First-principles data

Within DFT (r2SCAN), yttrium nickel oxide (Y3Ni2O6) [I4/mmm] is found to have a lowest zone-center optical phonon frequency (negative if imaginary) of 44.57 1/cm.
Lu4Se5S [Pm] was studied in hybrid DFT (HSE06), where its lowest zone-center optical phonon frequency (negative if imaginary) equals 38.63 1/cm.
CdZn3S3Se [R3m] was studied in Stillinger-Weber (force field), where its lowest zone-center optical phonon frequency (negative if imaginary) equals 59.40 1/cm.
Ga4Pb intermetallic [I4/m] (on the lattice of Al4Pb) was studied in DFT (PBEsol), where its lowest zone-center optical phonon frequency (negative if imaginary) equals 55.78 1/cm.
Within PET-OMat-S (machine-learned potential), Zn3Hg2S2Te3 [R3m] (+1% biaxial strain in the (10-10) plane, other dimensions held) is found to have a lowest zone-center optical phonon frequency (negative if imaginary) of 18.52 1/cm.
Within SevenNet-l3i5 (machine-learned potential), TiNb5 intermetallic [Cmmm] (at 2.5 GPa) is found to have a lowest zone-center optical phonon frequency (negative if imaginary) of 87.92 1/cm.
LiRhS2 [P-3m1] (+1.5% shear strain between [0001] and [1-100]) was studied in r2SCAN+D3(BJ), where its lowest zone-center optical phonon frequency (negative if imaginary) equals 185.1 1/cm, its orientationally averaged electronic relative permittivity εr,∞ equals 12.02 and its directionally averaged long-wavelength refractive index equals 3.467.
Within DFT (r2SCAN), Lu2AlSn3O6 [C2/m] (on the lattice of Lu2ScSn3O6) is found to have a lowest zone-center optical phonon frequency (negative if imaginary) of -52.28 1/cm.
Within DFT (r2SCAN), LaRhGa3 intermetallic [I4mm] (on the lattice of LaRhSi3) is found to have a lowest zone-center optical phonon frequency (negative if imaginary) of 62.44 1/cm.
Within CHGNet 0.3.0+D3(BJ) (machine-learned potential), orthorhombic copper germanate (-0.5% uniaxial strain along [010]) (remark: not the ground state) is found to have a lowest zone-center optical phonon frequency (negative if imaginary) of 44.69 1/cm.
Within MACE-MPA-0 (machine-learned potential), titanium molybdenum nitride (Ti3MoN2) [Imma] (on the lattice of HfTi3N2) is found to have a lowest zone-center optical phonon frequency (negative if imaginary) of 62.51 1/cm.
Within MACE-MPA-0 (machine-learned potential), magnesium zinc indium oxide (MgZn2In2O6) [R3m] is found to have a lowest zone-center optical phonon frequency (negative if imaginary) of 54.01 1/cm.